DFT results

compound  system  functional  result
half-Heusler TiCoAs  at 10 GPa  DFT (PBEsol)  total (electronic + ionic) dielectric constant 27.4
B31 NiSi  +2% biaxial strain in the (001) plane, other dimensions held  DFT (PBE)  DOS within ~0.2 eV of EF 0.286 states/eV per atom; elastic strain energy 11.12 meV atom⁻¹; mean in-plane normal stress in the tension-positive convention 7.237 GPa